Computed values

## alpha-cristobalite SiO₂ (101) surface carrying 4.9 × 10¹⁴ single silanols/cm², band of the umbrella of CH3 bonded to N (mixed with the antisymmetric deformation of CH3 bonded to N; 6 modes per cell) at the reacting site after the step La-O-H* + Hf(NMe2)4 → La-O-Hf(NMe2)3* + HNMe2 (earlier: LaCp3 binds at O-H and loses Cp as CpH, then H2O replaces the grafted group's Cp with OH, releasing CpH (twice)), in-plane cell area of 1.6 nm²
DFT-PBEsol results
remark: not checked against measurements; another conformer than in r2SCAN+rVV10; other bonds also changed, which the equation doesn't show; the product may have lower forms
infrared intensity (per cell, field normal to the surface): 4.5 km/mol

## β-Si3N4(10-10) with 4.5 NH2 and 4.5 NH per nm², band of the antisymmetric N-H stretch of hydrogen-bonded NH2 bonded to Si (6 modes per cell) at the reacting site before the step N-H* + HfCl4 → N-HfCl3* + HCl, 1.3 nm² cell
r2SCAN+rVV10 results
remark: not checked against measurements
infrared intensity (per cell, field normal to the surface): 0.1 km/mol

## otherwise clean Si(001)-2×1 with a top layer of Ge, band of the antisymmetric Si-H stretch of SiH2 bonded to two Ge (one mode per cell) at the reacting site before the step SiH2* → SiH* + H* (bridging neighbouring atoms of two dimers in one row (Ge and Ge)), in-plane cell area of 2.4 nm²
rev-vdW-DF2 results
remark: not checked against measurements
infrared intensity (per cell, field normal to the surface): 40 km/mol

## clean (0001) surface of ruthenium, band of the symmetric Pt-C stretch of CH3 bonded to Pt (one mode per cell) at the reacting site after the step Pt(MeCp)Me3 → C9H15Pt* + H* (Pt(MeCp)Me3 dissociates at a C-H bond of the ring's methyl), in-plane cell area of 1.0 nm²
DFT-PBEsol results
remark: not checked against measurements; the product may have lower forms
infrared intensity (per cell, field normal to the surface): 10 km/mol

## HfO₂(001) (monoclinic, hydroxylated, 7.6 bridging OH/nm²), band of the antisymmetric Hf-O stretch of O bonded to two Hf and Mo (mixed with the antisymmetric Mo-O stretch of O bonded to two Hf and Mo; the higher in wavenumber of 2 such; one mode per cell) at the reacting site after the step O-H* + O-MoO2Cl* → (O)2MoO2* + HCl (earlier: MoO2Cl2 binds at O-H and loses Cl as HCl), in-plane cell area of 1.1 nm²
r2SCAN+rVV10 results
remark: not checked against measurements; the product may have lower forms
infrared intensity (per cell, field normal to the surface): 6.0 km/mol

## Ir(111), with a quarter layer of O in fcc hollows (2×2), band of the bend of OH bonded to two Ir (mixed with the bend of CH bonded to two C and Ru; the lower in wavenumber of 2 such; one mode per cell) at the reacting site after the step RuCp2 → C10H9Ru* + H* (RuCp2 dissociates at a C-H bond of a ring), 1.0 nm² cell
rev-vdW-DF2 results
remark: not checked against measurements; the product may have lower forms
infrared intensity (per cell, field normal to the surface): 2.0 km/mol